DFT results

| Crystal | Space group | System | Functional | Result |
|---|---|---|---|---|
| tetragonal potassium niobate | - | +2.4% uniaxial strain along [100] | PBEsol+D3(BJ) | energy relative to the unstrained cell 7.818 meV/atom; uniaxial stress, positive in tension 8.202 GPa |
| SnZn2SeTe2 | Cm | - | HSE06@PBE | calculated band gap 0.60 eV |
| ScInO3 | R3c | +1% biaxial strain in the (10-10) plane, other dimensions held | HSEsol | calculated band gap 4.20 eV |
| LiAg3Cl4 | C2/m | -1.5% biaxial strain in the (001) plane | PET-MAD-S 1.6 (machine-learned potential) | volume 20.2 Å³/atom |